First-principles data

Calculations on an O atom (bonded to 3 Ga; 3.33 Å from the defect) at an O vacancy (charge +2; the missing O was bonded to 4 Ga; nearest metals Ga at 2.1 Å, Ga at 2.1 Å, Ga at 2.3 Å, Ga at 2.4 Å and Ga at 3.1 Å) in am-Ga$_2$O$_3$ with r²SCAN (remark: such values missed their lab check; a learned potential made the glass) yield a nuclear quadrupole coupling constant C_Q of ¹⁷O of 4.39 MHz and a η$_Q$ of 0.56.
With optB86b-vdW on r2SCAN geometries, we obtain for $\mathrm{K_{i}}$ in WN (Pm-3m) (remark: not checked against measurements) a heat of solution of K from bulk potassium of 5.60 eV.
With r2SCAN with HSE06 band edges + a hydrogenic model with r2SCAN's band mass, we obtain for $\mathrm{Al_{Zn}}$ in Zn$_4$SeS$_3$ (P-43m) (ordered alloy) (remark: the host's gap may be too narrow; this method missed its lab check) a transition level ε(+1/0) measured from the VBM of 3.00 eV and a transition level ε(+1/0) measured down from the CBM of 0.03 eV.
Calculations on the ($\mathrm{V_{O}}$–$\mathrm{W_{Hf}}$) defect complex in monoclinic HfO$_2$ (charge 0, spin 1, on the O site with 4 Hf at a mean 2.20 Å, about C1 symmetry, nucleus: Hf with 7 O at 2.04 to 2.27 Å, 3.33 Å from the atom with the most spin) with HSE06 (remark: hardly checked against measurements for such a metal; the isotropic part lacks core polarization) yield a Hf-177 isotropic HFCC of 6.05 MHz and a ¹⁷⁷Hf dipolar HFC A$_{dip}$ (A∥ = A$_{iso}$ + 2A_dip) of 0.27 MHz.
Calculations on an O atom (bonded to 1 In, 1 Ga and 1 Zn; 2.86 Å from the defect) at an O vacancy (charge 0; the missing O was bonded to 2 Ga and 1 Zn; nearest metals Ga at 1.5 Å, Ga at 1.6 Å, Zn at 1.9 Å, Ga at 3.5 Å and Zn at 3.5 Å) in non-crystalline In–Ga–Zn oxide with [In]:[Ga]:[Zn] = 1:3:2 with r²SCAN (remark: not checked against measurements; a learned potential made the glass; with the core hole its sign may differ) yield a ΔE$_B$(O 1s, initial state) with respect to the pristine-film O average of -0.04 eV and a defect-induced initial-state shift in the O 1s binding energy of the same atom of -0.14 eV.
With G0W0 from r2SCAN + r2SCAN relaxation energies, we obtain for Rh on Al's site in InAl3P4 (P-43m) (an ordered alloy) (remark: less sure for a partly filled d or f shell; a charge may not be stable; the host's gap may be too narrow; not converged with the cell's size; not checked against measurements) a transition level ε(+2/+1) measured from the VBM of 0.24 eV.
Calculations on the reaction MoCp(CO)2(NO)* + O* → Mo(CO)2(NO)* + cyclo[CH(O)CHCHCHCH]* on Mo(321) precovered with 10.8 O per nm² (in-plane cell area 1.67 nm²) with harmonic transition-state theory on r2SCAN+rVV10//rev-vdW-DF2 (remark: the same calculation in rev-vdW-DF2 missed its lab check on clean surfaces' barriers; the surface itself rearranges; the layer rearranges into a higher form than its reference, and a lower one may exist; only an estimate, as no saddle converged; may be too fast, as any rise to the separated fragments isn't counted) yield a log10 of the forward rate constant in site⁻¹ s⁻¹ at 200 °C and unit coverages of -49.2, a log10 of the forward rate constant in site⁻¹ s⁻¹ at 300 °C and unit coverages of -38.2 and a log10 of the forward rate constant in site⁻¹ s⁻¹ at 400 °C and unit coverages of -30.5.
Calculations on the reaction Ru(acac)2(CO)2(g) + 11 CH3CH2OH(g) → Ru(s) + 11 CH3CHO(g) + 6 C2H4(g) + 6 H2O(g) (acac: acetylacetonate) with ωB97M(2) with measured sublimation enthalpies (remark: the same calculation in ωB97M-V missed its lab check) yield a Δ$_r$H(298 K) of 8.23 eV.